Simulation summary

crystal & symmetry & system & theory & result \\
\hline
Nb3Mo3SnSi & R3 & - & r²SCAN+rVV10 & solar absorptance α_s (flat surface) 38 %; −ε′/ε″ (1550 nm) 0.00; R(1550 nm) 67 %; variation of reflectance R with polarisation at 1550 nm 2 points \\
MgIn2 & P4/mmm & - & r²SCAN & solar absorptance α_s (flat surface) 11 %; −ε′/ε″ (633 nm) 2.35; R(633 nm) 89 %; daylight transmittance at a film thickness of 10 nm 15 % \\
TlBa2PbO6 & R-3 & - & r²SCAN & solar absorptance α_s (flat surface) 71 %; daylight transmittance at a film thickness of 200 nm 3 % \\
HfBr2 & P-3m1 & wavelength: 633, thickness: 10 & r²SCAN & solar absorptance α_s (flat surface) 51 %; visible light transmittance of a 10 nm thick film 85 %; hyperbolic window width ΔE 1.32 eV \\
SrPt & P63/mmc & - & r²SCAN & solar absorptance α_s (flat surface) 56 %; −ε′/ε″ (633 nm) 0.00; R(633 nm) 34 %; daylight transmittance at a film thickness of 10 nm 60 % \\
Hf4NiP2Te2 & P-3m1 & - & r²SCAN+rVV10 & solar absorptance α_s (flat surface) 50 %; −ε′/ε″ (1064 nm) 0.00; R(1064 nm) 55 %; daylight transmittance at a film thickness of 10 nm 26 %; variation of reflectance R with polarisation at 1064 nm 9 points \\
NbPd3In2 & P4/mmm & - & r²SCAN & solar absorptance α_s (flat surface) 37 %; −ε′/ε″ (633 nm) 0.05; R(633 nm) 45 %; daylight transmittance at a film thickness of 10 nm 29 %; variation of reflectance R with polarisation at 633 nm 5 points; second-highest principal plasma energy divided by the highest 1 \\
ThTe3 & Cmcm & - & r²SCAN+rVV10 & solar absorptance α_s (flat surface) 51 %; −ε′/ε″ (1550 nm) 2.44; R(1550 nm) 70 %; variation of reflectance R with polarisation at 1550 nm 62 points \\
Pt2AgGa & I4/mcm & - & r²SCAN & solar absorptance α_s (flat surface) 38 %; −ε′/ε″ (633 nm) 0.32; R(633 nm) 62 %; daylight transmittance at a film thickness of 10 nm 23 % \\
NiAs-type TiSb & - & - & r²SCAN & solar absorptance α_s (flat surface) 52 %; −ε′/ε″ (633 nm) 0.00; R(633 nm) 46 %; daylight transmittance at a film thickness of 10 nm 24 % \\
Ir3O6(O2) & P2/m & - & r²SCAN & solar absorptance α_s (flat surface) 58 %; −ε′/ε″ (633 nm) 0.37; R(633 nm) 45 %; daylight transmittance at a film thickness of 10 nm 67 % \\
Li5Cd3 & P63/mcm & - & r²SCAN & solar absorptance α_s (flat surface) 17 %; −ε′/ε″ (633 nm) 2.29; R(633 nm) 84 %; daylight transmittance at a film thickness of 10 nm 39 %; variation of reflectance R with polarisation at 633 nm 5 points; second-highest principal plasma energy divided by the highest 0.66 \\